Calculated properties

## CH$_3$COH on Pt(111)
rev-vdW-DF2 results
remark: this method missed its lab check
formation energy (against CH4(g), H2O(g) and H2(g)): 1.20 eV

## N on O's site near the interface of amorphous Al2O3 on amorphous In3GaZn2O8, 0.1 Å into the amorphous In3GaZn2O8 from interface 1, at a site bonded to 1 Al + 1 Ga + 1 In
HISS results
remark: one site in one model; a metastable level in HSE06; the glass itself may hold the carrier; includes a wider rearrangement of the stack; not converged with the cell's size; its depth differs with its charge; the same calculation in HSE06 missed its lab check
transition level above valence band of amorphous In3GaZn2O8 (+2/+1): 3.13 eV

## lone Mg adatom on stepped Cu(111) at the B step (triangular microfacet)
RPBE results
remark: the same calculation in r2SCAN+rVV10 missed its lab check on metal adatoms
adsorption energy at the step's foot, from the free atom (negative if bound): -1.854 eV

## Nb_5 cluster on the clean wurtzite ZnO(10$\bar{1}$0) surface, energetically preferred 3D or upright adsorption geometry
r²SCAN+rVV10 results
shortest Nb-Nb distance within the cluster: 2.42 Å
shortest distance to a surface O atom: 2.09 Å
net Bader charge on the cluster: 1.81 e
net Hirshfeld spin moment on the cluster: 0.1 μB
adhesion energy against the free cluster frozen in this shape (positive if bound): 8.35 eV

## bare Co(0001), surface Co atom (bonded to 9 Co, and to C of the adsorbate; level with the adsorbate-free surface's top heavy atom; one of 8 alike) beside the adsorbed product of the step AlMe* → Al* + Me* (earlier: AlMe3 monomer dissociates at its bond to Me, then the fragment gives Me to the face), coverage 1.19 per nm²
RPBE ΔSCF on r²SCAN+rVV10 geometries results
remark: its lab check passed, but had no case like this; its calibration, in a metal, may not carry over; the product may have lower forms; about the mean of a spin-split line
core-level Co 2p3/2 binding energy (from the Fermi level, calibrated to one measured line): 778.15 eV

## reaction Ir(acac)(CO)2* → Ir(CH3C(O)CC(CH3)O)(CO)2* + H* on Ir(211) precovered with 1.6 acac per nm², 1.82 nm² cell, acac: acetylacetonate
harmonic transition-state theory on rev-vdW-DF2 results
remark: this method missed its lab check on clean surfaces' barriers; the layer rearranges into a higher form than its reference, and a lower one may exist; the layer has a lower arrangement that the search missed; the search may have missed a lower arrangement of the layer; may be too fast, as any rise to the separated fragments isn't counted
log10 of the forward rate constant in s⁻¹ (200 °C): 10.4
log10 of the forward rate constant in s⁻¹ (300 °C): 11.0
log10 of the forward rate constant in s⁻¹ (400 °C): 11.4

## α-cristobalite SiO2(101) with 4.9 single silanols per nm², reaction O-SnBr3* + NH3 → O-SnBr2(NH2)* + HBr (co-reactant's ligand exchange; following O-H* + SnBr4 → O-SnBr3* + HBr; the grafted Sn is bonded to one O of the surface), 1.63 nm² cell
HSE06-D3(BJ)//r²SCAN+rVV10 results
remark: not checked against measurements
adsorption energy before reaction (negative if bound): -1.21 eV
reaction energy (from the separated reactants to the separated products): 0.76 eV
reaction energy (from the separated reactants to the separated products, at the best site found): 0.72 eV
reaction energy (from the separated reactants to the adsorbed products, before desorption): 0.26 eV
desorption energy of the gaseous product: 0.50 eV

## sinoite (Si$_2$N$_2$O), B$_{Si}$-V$_{N}$ complex, lowest-energy structure taken separately for each charge
r²SCAN results
remark: the pair may not be bound; not checked against measurements
lowest principal value of the elastic dipole (positive if it expands the crystal) (charge -2, Fermi level at the valence band top): -4.3 eV
middle principal value of the elastic dipole (positive if it expands the crystal) (charge -2, Fermi level at the valence band top): 7.2 eV
highest principal value of the elastic dipole (positive if it expands the crystal) (charge -2, Fermi level at the valence band top): 12.0 eV

## non-crystalline In-Zn oxide of metal composition In:Zn = 1:2, O atom (bonded to 1 In and 2 Zn; 2.53 Å from the defect) at an O vacancy with two H 4.1 and 4.2 Å away (charge 0; as two H on metals; the missing O was bonded to 4 In; the metals nearest to the vacant site are In at 2.3 Å, In at 2.6 Å, In at 2.6 Å, In at 2.8 Å and Zn at 3.0 Å)
LAK on r²SCAN geometries results
remark: such values missed their lab check; a learned potential made the glass
quadrupole coupling C_Q of ¹⁷O: 3.87 MHz

## O_3≡Si• defect near the SiO$_2$/Si(001) interface (model 4), 3.3 Å into the amorphous SiO2 from interface 1, total charge 0, reaction: Si• + HF → Si-F + H
LC-ωPBE + transition-state theory with a kT/h prefactor results
remark: one path at one site in one model; the released atom ends up bonded, not free; the reactants have a lower arrangement; not checked against measurements
log10 of the zero-point-corrected forward rate per second (at 125 °C): -0.5
log10 of the zero-point-corrected forward rate per second (at 400 °C): 5.2

## reaction chd* → cyclo[CH2CHCHCHCHCH]* + H* on Ru(0001) precovered with 1.3 PhEt per nm², 1.59 nm² cell, PhEt: ethylbenzene, chd: 1,3-cyclohexadiene
RPBE//rev-vdW-DF2 results
remark: any barrier to entering the layer is left out; the top lies below the separated reactants or products
energy of the transition state relative to the gas-phase reactant: -0.11 eV

## hydroxylated anatase TiO2(001), with 4.7 terminal OH per nm², surface Ti atom (bonded to 4 O, and to 2 O of the adsorbate; 1.4 Å below the adsorbate-free surface's top heavy atom) beside the adsorbed product of the step OH* + H2O2 → OOH* + H2O, coverage 0.78 per nm²
PBEsol ΔSCF on r²SCAN+rVV10 geometries results
remark: the real surface's full reconstruction is left out; its calibration, in a metal, may not carry over; the product may have lower forms; less sure for a transition metal in a compound
core-level Ti 2p3/2 binding energy (from the vacuum level of the adsorbate-free surface, calibrated to one measured line): 462.73 eV

## Si(110) surface with all other sites capped by H, band of the bend of SiH bonded to Ge and two Si (2 modes per cell) at the reacting site after the step GeH3* → GeH* + H2(g) (at two bonded surface atoms (Ge-GeH3 and Ge-H)), in-plane cell area of 1.3 nm²
r²SCAN+rVV10 results
remark: not checked against measurements; the product may have lower forms
infrared intensity (per cell, field normal to the surface): 0.9 km/mol

## AlClI* → AlI* + Cl* step on Al-terminated D0₂₃-ZrAl$_3$(110)
rev-vdW-DF2 results
Al-Cl distance in the transition state (breaking bond): 3.16 Å
magnitude of the transition state's imaginary frequency (rigid slab): 71 cm-1
net Bader charge on the adsorbate in the transition state: -0.98 e
zero-point correction to the forward barrier: -0.01 eV

## WS$_2$, W PKA, 2H phase, S coordination 6, 150 atoms, 0 K, r2SCAN+rVV10 a and c, recoil ~3° from the direction of one bond, toward the neighbour, 3° from the nearest bond, polar angle 130° from c, impact parameter 0.1 Å relative to the S atom 2.4 Å ahead
r²SCAN molecular dynamics results
greatest kinetic energy of any other atom (after a recoil of 29.7 eV): 10.3 eV

## CH$_3$CH$_2$CH$_2$CH$_3$ on Rh(100)
rev-vdW-DF2 results
C-C bond length within the adsorbate: 1.52 Å

## non-crystalline In-Zn oxide of metal composition In:Zn = 1:3, O atom (bonded to 3 In and 1 Zn; 3.76 Å from the defect) at interstitial H (charge -1; as H on metal; nearest metals Zn at 1.7 Å, In at 1.9 Å, Zn at 2.2 Å, In at 2.5 Å and Zn at 2.9 Å)
LAK on r²SCAN geometries results
remark: such values missed their lab check; a learned potential made the glass; usually not the lowest form at this charge
quadrupole coupling C_Q of ¹⁷O: 2.13 MHz

## amorphous mixed oxide of indium, gallium and zinc in the atomic proportions 2:1:3, O atom (of a hydroxyl; neighbours Zn at 1.94 Å (which has 4 O), Zn at 2.08 Å (4 O), Zn at 2.26 Å (5 O); H at 0.996 Å; 1.0 Å from the defect) at interstitial H (charge -1; as a hydroxyl; nearest metals Zn at 2.3 Å, Zn at 2.3 Å, Zn at 2.5 Å, Zn at 2.6 Å and Zn at 2.8 Å)
LAK on r²SCAN geometries results
remark: such values missed their lab check; a learned potential made the glass; metals trap two of the electrons, and in HSE06 such forms are almost never as stable as charge +1; includes a lasting rearrangement of the glass; the sign means little, as η is near 1
quadrupole coupling C_Q of ¹⁷O: -4.29 MHz
field-gradient asymmetry η: 0.91

## aqueous conversion of [Ba(C3H2O4)(H2O)8] (tricapped trigonal prismatic, singlet, ligand bound by 1 carboxyl O) to [Ba(C3H2O4)(H2O)7] (dodecahedral, singlet, ligand bound by 1 carboxyl O), balanced by liquid water; ligand, in any protonation state: malonate
r²SCAN-D4/SMD//B3LYP-D4 with no outer waters results
remark: not checked against measurements
standard Gibbs energy change at 25 °C: -15.3 kJ/mol

## lone Pt adatom on stepped Zr(0001) at the B step (triangular microfacet)
RPBE results
remark: the program warned about an electronic state; the slab's magnetism may be an artefact
energy at the step's foot relative to the terrace: -0.189 eV

## a regular Ga-O bond near the interface of Al2O3 on GaN(0001), 0.1 Å into the amorphous Al2O3 from interface 1, the Ga face, (0001), of GaN against Al2O3, total charge 0, reaction: Ga-O + H2O → Ga-OH + H-O
r²SCAN+rVV10 results
remark: one path at one site in one model; an end point may not be fully relaxed; not checked against measurements
reaction energy (final less initial state): 0.03 eV

## RhSi in Pnma, no. 62, Pd$_{Si}$, chemical potentials bounded by the elemental phases or spontaneous vacancy formation, competing compounds not considered
RPBE on r²SCAN geometries results
remark: not checked against measurements
solution energy (Rh-rich, Pd from bulk Pd): 1.24 eV
solution energy (Si-rich, Pd from bulk Pd): 2.82 eV

## dissociation of adsorbed MoO$_2$Br$_2$ into adsorbed MoO$_2$Br and Br on H-covered, Si-terminated tetragonal MoSi$_2$(112) (7.3 H nm⁻²), in-plane cell area 1.24 nm²
harmonic transition-state theory on optB88-vdW//rev-vdW-DF2 results
remark: the same calculation in rev-vdW-DF2 missed its lab check on clean surfaces' barriers; the saddle has no imaginary mode on a rigid slab; the surface itself rearranges; the layer rearranges into a higher form than its reference, and a lower one may exist; may be too fast, as any rise to the separated fragments isn't counted
log10 of the reaction probability per collision from the gas (300 °C, if the layer doesn't block it): 0.0

## amorphous form of InGaZnO$_4$, O atom (neighbours Ga at 1.83 Å (which has 4 O), In at 2.18 Å (6 O), In at 2.21 Å (6 O); 3.71 Å from the defect) at an O vacancy with one H 2.3 Å away (charge -1; as H on metal; the missing O was bonded to 1 In and 2 Ga; the metals nearest to the vacant site are Ga at 1.5 Å, Zn at 1.6 Å, Zn at 2.3 Å, Ga at 2.5 Å and Ga at 3.0 Å)
HSE06 ΔSCF on r²SCAN geometries results
remark: not checked against measurements; a learned potential made the glass; metals trap two of the electrons, and in HSE06 such forms are almost never as stable as charge +1; without the cell's charged background, about 0.2 eV higher per unit of positive charge
core-level O 1s binding-energy shift (relative to its element's mean in the defect-free film): -0.09 eV